Simulation summary

Compound & Space group & Case & Theory & Remark & Result & expt. \\
\hline
Sr5Pd2Ag & Fmmm, orthorhombic & neutral native Sr interstitial, 32-atom cell & PBEsol & doubtful: it relaxed to a cell whose proportions differ from the given one's by over 8% & density of states within about 0.4 eV of the Fermi energy 0.638 states/eV per atom & - \\
Fe4PdPtB4 & P4/m, tetragonal & - & revTPSS & doubtful: it includes the strain energy of another functional's geometry & heat of formation -0.2 eV atom⁻¹ & - \\
Ba2MnPt3Sn4 & P-4m2, tetragonal & neutral antisite Mn on the Pt sublattice (5-fold site), 30-atom cell, from the pure elements & BEEF-vdW & doubtful: it includes the strain energy of another functional's geometry & E_form 1.8 eV & - \\
Li4NCl & C2/m, monoclinic & Li-site Mn (6-fold site), under -1.5% of biaxial strain in the (10-10) plane (on the ordered crystal's own axes), 1 in 16 & PBEsol & - & total magnetization of the cell 3.936 Bohr magnetons; largest atomic spin magnetic moment 3.253 Bohr magnetons & - \\
Ga2Al2PAs3 & Amm2 & Sn substituting for Al (next to 2 As and 2 P), 1 in 8 & optB88-vdW & doubtful: it includes the strain energy of another functional's geometry & substitution energy 2.1 eV & - \\
TaNb2Mo3 & P4/mmm, tetragonal & (110) face, 4.5 Å film & LDA & - & electron work function 4.3 eV & - \\
Ba2Ga7Sn & C222 & Ge substituting for Ga (site 3 of 5), 1 in 21 & r2SCAN & - & substitution energy 0.3 eV & - \\
Ni7Cu2 & P-62m & neutral Ni-on-Cu antisite, 27-atom cell & PBEsol+DMFT & - & largest persistent d-electron local moment in the paramagnet 0.337 Bohr magnetons; maximum instantaneous local moment of a d shell 1.036 Bohr magnetons & - \\
CsTaP2O8 & C2/m & - & HSE06 & - & effective mass of electrons 1.04 mₑ & - \\
Co2Te2ClBr & Pmm2, orthorhombic & - & rVV10 & - & net magnetic moment μ 0.0 μB per atom & - \\
AgCuGa2TeSe3 & P1, triclinic & - & HSE06 & - & ρ 5.617 g/cc; mean NN distance 2.484 angstrom; unit-cell parameter a 5.890 angstrom; unit-cell parameter b 5.954 angstrom; unit-cell parameter c 7.011 angstrom; average distance between Te and its 4 nearest neighbours 2.641 angstrom & - \\
SrMnNiAs2 & I-4m2, tetragonal & (100) face, 6.0 Å film & PBEsol & - & density of states within about 0.2 eV of the Fermi energy 0.609 states/eV per atom; spin polarization near E_F -15.90 %; largest atomic spin magnetic moment 2.987 Bohr magnetons & - \\
ordered PbSe0.5Te0.5 & R3m, rhombohedral & (11-20) face, 8.7 Å film & HSE06 & - & ionization potential (IP) 5.1 eV & - \\
Mo2C & Pbcn & (110) surface, 3.7 Å film & PBEsol & - & surface energy 3.2 J/m² & - \\
La3Mn2N5 & Immm, orthorhombic & (100) face, 3.6 Å film & r2SCAN & not the ground state & net magnetic moment μ 0.8 μB per atom & - \\
rhombohedral chromium triiodide & - & two-dimensional crystal, 2 layers & r2SCAN+rVV10 & - & largest atomic spin magnetic moment 3.171 Bohr magnetons & - \\
Ti2Ir2Sn & P4/mbm, tetragonal & - & rMS-RPBEl & - & density of states within about 0.4 eV of the Fermi energy 0.401 states/eV per atom & - \\
Sc2Te3 & R-3c & (10-11) surface, 8.9 Å film & LDA & - & calculated E_g 0.9 eV & - \\
Fe2Co3 & - & (0001) surface slab, about 8 Å thick ({111} on the underlying cubic axes) & r2SCAN & - & electron work function 4.3 eV & - \\
cubic SrTiO3 & Pm-3m & - & PBE0 & - & calculated widest band gap in the vicinity of the Fermi level 4.033 eV; calculated E_gap (HOMO-LUMO) 4.033 eV & band gap = 3.2 eV (cubic perovskite) \\
titanite-type CaGe2O5 & C2/c, monoclinic & Ge-site Cr (6-fold site), 1 in 8 & DD-r2SCANH & - & calculated widest band gap in the vicinity of the Fermi level 4.123 eV; calculated E_gap (HOMO-LUMO) 4.123 eV; total magnetization of the cell 2 Bohr magnetons; largest atomic spin magnetic moment 1.861 Bohr magnetons & - \\
ordered Bi2S1.5Se1.5 & Pmc21, orthorhombic & - & HSEsol & - & calculated minimum direct energy gap 1.563 eV & - \\
Cd2ZnS2Te & Cm & - & LDA & doubtful: it includes the strain energy of another functional's geometry & heat of formation -0.6 eV atom⁻¹ & - \\
CsNa2TaSeS3 & Cm, monoclinic & - & MACE-MPA-0 (machine-learned potential) & - & bulk modulus K 19 GPa & - \\